DFT results

Within HSE06, Hᵢ–Oᵢ in baddeleyite (zirconium oxide) (charge 0, spin 1/2, about C1 symmetry, nucleus: H with 1 O at 0.97 Å and 1 Zr at 2.54 Å, part of the defect, 2.31 Å from the atom with the most spin) (remark: this charge is never the stable one) is found to have a principal ¹H hyperfine value (smallest in size) of 9.32 MHz, a principal ¹H hyperfine value (middle in size) of -21.9 MHz and a principal ¹H hyperfine value (largest in size) of -41.4 MHz.